First-principles data

CuIn2SnO6 (copper indium tin oxide) [P-6m2, hexagonal], in the unit cell of CdIn2SnO6 | PBEsol | mean nearest-neighbour (NN) spacing 2.096 Å | mean Cu-site bond distance (CN = 3) 2.059 Å
CaHfNi4Si4 [C2/m], +2% uniaxial strain along [100], other dimensions held | PBEsol | mean nearest-neighbour (NN) spacing 2.389 Å | minimum first-shell coordination distance d_min of Ni 2.233 Å | largest Ni–ligand distance in the first coordination shell 2.337 Å
MoSe2 (molybdenum selenide), 2D slab | PBE | mean nearest-neighbour (NN) spacing 2.543 Å | distance between the outermost atomic planes 3.342 Å | a-axis lattice constant 3.320 Å | mean Mo-site bond distance (CN = 6) 2.543 Å
GeO4Ti [P312, trigonal], +1% biaxial strain in (0001), no Poisson relaxation | r2SCAN | mean nearest-neighbour (NN) spacing 1.752 Å | minimum first-shell coordination distance d_min of Ge 1.723 Å | largest Ge–ligand distance in the first coordination shell 1.740 Å
TiHf2VO8 [P2], on the lattice of TiHf2NbO8 | PBEsol | mean nearest-neighbour (NN) spacing 1.971 Å | mean V-site bond distance (CN = 6) 1.969 Å
CsTlF2 (cesium thallium fluoride) [P4/mmm, tetragonal], in the unit cell of CsKF2 | PBEsol | mean nearest-neighbour (NN) spacing 2.847 Å | mean Tl-site bond distance (CN = 6) 2.854 Å
Co-Sn compound CoSn2 [I4/mcm, tetragonal], +3% biaxial strain in (001), no Poisson relaxation | PBEsol | mean nearest-neighbour (NN) spacing 2.742 Å | minimum first-shell coordination distance d_min of Co 2.700 Å | largest Co–ligand distance in the first coordination shell 2.762 Å
ScPb2BiO6 (scandium lead bismuth oxide) [Amm2, orthorhombic], in the unit cell of ScPb2NbO6 | PBE | mean nearest-neighbour (NN) spacing 2.125 Å | mean Bi-site bond distance (CN = 4) 2.054 Å
SbScSeTe2, 2D slab | PBE | mean nearest-neighbour (NN) spacing 2.907 Å | distance between the outermost atomic planes 6.893 Å | a-axis lattice constant 4.138 Å | mean Sc-site bond distance (CN = 6) 2.877 Å
Hf2ZrS6 [C2/m], +3% biaxial strain in the (001) plane, other dimensions held | PBE+D3(BJ) | mean nearest-neighbour (NN) spacing 2.561 Å | minimum first-shell coordination distance d_min of S 2.558 Å | largest S–ligand distance in the first coordination shell 2.585 Å
CGeSiSn [Cm, monoclinic], +3% biaxial strain in (001), no Poisson relaxation | PBE | mean nearest-neighbour (NN) spacing 2.157 Å | minimum first-shell coordination distance d_min of Si 1.931 Å | largest Si–ligand distance in the first coordination shell 2.103 Å
Li6CdCl8 (lithium cadmium chloride) [Fm-3m, cubic], in the unit cell of Li6MgCl8 | PBEsol | mean nearest-neighbour (NN) spacing 2.553 Å | mean Cd-site bond distance (CN = 6) 2.581 Å
Br2N2Sr2Ti [I4/mmm, tetragonal], under uniaxial strain of +1.6% in the [001] direction, other dimensions fixed | PBEsol | mean nearest-neighbour (NN) spacing 2.433 Å | minimum first-shell coordination distance d_min of N 2.054 Å | largest N–ligand distance in the first coordination shell 2.054 Å
AlGa3Sb4 (aluminum gallium antimonide) [P-43m, cubic], under uniaxial strain of +2.4% in the [111] direction, other dimensions fixed | PBE | mean nearest-neighbour (NN) spacing 2.707 Å | minimum first-shell coordination distance d_min of Sb 2.707 Å | largest Sb–ligand distance in the first coordination shell 2.736 Å
Cd4Mg2Se3Te3 [P3m1, trigonal], in the unit cell of Mg2Zn4Se3Te3 | PBEsol | mean nearest-neighbour (NN) spacing 2.542 Å | mean Cd-site bond distance (CN = 4) 2.602 Å
Cu-Pt compound CuPt [P4/mmm, tetragonal], shear strain of +0.75% between the [100] and [001] directions | r2SCAN | mean nearest-neighbour (NN) spacing 2.569 Å | minimum first-shell coordination distance d_min of Pt 2.624 Å | largest Pt–ligand distance in the first coordination shell 2.828 Å
HfZrTi2O8 (hafnium zirconium titanium oxide) [Pm, monoclinic], shear strain of +1.5% between the [100] and [010] directions | PBE | mean nearest-neighbour (NN) spacing 1.897 Å | minimum first-shell coordination distance d_min of O 1.799 Å | largest O–ligand distance in the first coordination shell 2.189 Å
Ag-Pt-Au compound AgPt3Au2 [C2, monoclinic], +1.6% biaxial strain in (001), no Poisson relaxation | r2SCAN | mean nearest-neighbour (NN) spacing 2.806 Å | minimum first-shell coordination distance d_min of Ag 2.840 Å | largest Ag–ligand distance in the first coordination shell 2.966 Å
NaTaN2 [R-3m], +4.5% biaxial strain in the (0001) plane, other dimensions held | PBEsol | mean nearest-neighbour (NN) spacing 2.257 Å | minimum first-shell coordination distance d_min of Ta 2.147 Å | largest Ta–ligand distance in the first coordination shell 2.147 Å
As2Hf3S3 [P-62m, hexagonal], in the unit cell of Hf3P2S3 | PBEsol | mean nearest-neighbour (NN) spacing 2.522 Å | mean As-site bond distance (CN = 6) 2.775 Å
MgInAlO4 (magnesium indium aluminum oxide) [Imma, orthorhombic], in the unit cell of CdInAlO4 | PBE | mean nearest-neighbour (NN) spacing 2.045 Å | mean Mg-site bond distance (CN = 4) 2.118 Å
Ta3Nb2C5 [C2/m], +2.4% biaxial strain in the (010) plane, other dimensions held | PBEsol | mean nearest-neighbour (NN) spacing 2.243 Å | minimum first-shell coordination distance d_min of Ta 2.236 Å | largest Ta–ligand distance in the first coordination shell 2.279 Å
LaFeSi (lanthanum iron silicide) [P4/nmm, tetragonal], under uniaxial strain of -4.5% in the [001] direction, other dimensions fixed | PBEsol | mean nearest-neighbour (NN) spacing 2.519 Å | minimum first-shell coordination distance d_min of La 2.954 Å | largest La–ligand distance in the first coordination shell 3.249 Å
CaZrPd4Bi2 [R-3m], +1.5% biaxial strain in the (0001) plane, other dimensions held | PBEsol | mean nearest-neighbour (NN) spacing 2.778 Å | minimum first-shell coordination distance d_min of Bi 2.795 Å | largest Bi–ligand distance in the first coordination shell 3.487 Å
Pr-Y-Al compound PrYAl4 [F-43m, cubic], +2% biaxial strain in (001), no Poisson relaxation | PBE | mean nearest-neighbour (NN) spacing 2.994 Å | minimum first-shell coordination distance d_min of Al 2.838 Å | largest Al–ligand distance in the first coordination shell 2.877 Å
AlB2Fe2 MAB phase, +1% biaxial strain in (100), no Poisson relaxation | PBE | mean nearest-neighbour (NN) spacing 2.021 Å | minimum first-shell coordination distance d_min of Al 2.299 Å | largest Al–ligand distance in the first coordination shell 2.299 Å
Pb2ZrTiO6 (lead zirconium titanium oxide) [I4mm, tetragonal], under uniaxial strain of +2.4% in the [001] direction, other dimensions fixed | PBEsol | mean nearest-neighbour (NN) spacing 2.045 Å | minimum first-shell coordination distance d_min of Pb 2.531 Å | largest Pb–ligand distance in the first coordination shell 2.890 Å
ZrO2 [P42/nmc] | PBE (remark: doubtful) | mean nearest-neighbour (NN) spacing 2.072 Å | mean Zr-site bond distance (CN = 4) 2.072 Å
Au-Sn compound AuSn2 [Fm-3m, cubic], in the unit cell of AuGa2 | LDA | mean nearest-neighbour (NN) spacing 2.610 Å | mean Sn-site bond distance (CN = 4) 2.610 Å
LiTaO3 (lithium tantalum oxide) [Cmcm, orthorhombic], -3% biaxial strain in (100), no Poisson relaxation | PBEsol | mean nearest-neighbour (NN) spacing 1.870 Å | minimum first-shell coordination distance d_min of Li 1.858 Å | largest Li–ligand distance in the first coordination shell 2.028 Å
Na2InBC2 [P-6m2], on the lattice of Na2GaBC2 | PBEsol (remark: doubtful) | mean nearest-neighbour (NN) spacing 2.090 Å | mean In-site bond distance (CN = 3) 1.828 Å
MgHg3ZnTe5 (magnesium mercury zinc telluride) [Cm, monoclinic], in the unit cell of MgCd3ZnTe5 | PBEsol | mean nearest-neighbour (NN) spacing 2.730 Å | mean Hg-site bond distance (CN = 4) 2.813 Å